Computed values

Task: estimate the GGA-PBEsol result for MgK2Cl2I2 (No. 139) (at 1.5 GPa).
Answer: bulk modulus B 28 GPa

Task: estimate the MS0 result for NiAs-type ScTe (No. 194) (remark: doubtful).
Answer: ⟨vF⟩ 3.264 10⁵ m/s

Q: What does GGA-PBEsol give for In2Ni2Na (No. 12) (remark: without LO-TO splitting)?
A: The ω_max(Γ) is 283 1/cm.

Q: What does GGA-PBEsol give for CuAu2Co2Sb (No. 187)?
A: The calculated energy band gap is 0.00 eV.

Q: What does PBEsol+DMFT give for Zr2NiGa (P4/mmm)?
A: The long-time d-shell moment in the paramagnet (maximum over sites) is 0.119 Bohr magnetons, the highest instantaneous on-site magnetic moment of the d electrons is 1.039 Bohr magnetons and the mass enhancement m*/m is 1.126.

Task: estimate the r²SCAN result for ordered In0.5Ga0.5Te (No. 23) (at 1 GPa) (remark: doubtful: the gap is so narrow that the bands may be crossed or inverted).
Answer: calculated energy band gap 0.07 eV

Q: What does SevenNet-0 (machine-learned potential) give for Re4TaTi (No. 216)?
A: The bulk modulus B is 297 GPa.

Q: What does HSE give for ordered CdS0.5Te0.5 (No. 160) (R3m order with 38% unlike pairs)?
A: The calculated energy band gap is 0.90 eV.